Simulation summary

Within GGA-PBEsol, a (010) thin film of FrLi₂As (thickness ≈ 14 Å, indices referred to the ordered cell, Na substituted for the outermost Li) (remark: doubtful: the gap is so narrow that the bands may be crossed or inverted) is found to have a calculated smallest direct gap of 0.133 eV. The (110) surface of B2PAs (I-42d) (9.8 Å film) was studied in GGA-PBEsol, where its calculated smallest direct gap equals 1.054 eV. vacancy-ordered double perovskite rubidium hafnium chloride(111) surface (thickness t = 17.5 Å) was studied in HSE06 hybrid DFT, where its calculated smallest direct gap equals 5.614 eV. Within HISS, SrHOI (P6₃mc) is found to have a calculated smallest direct gap of 5.016 eV.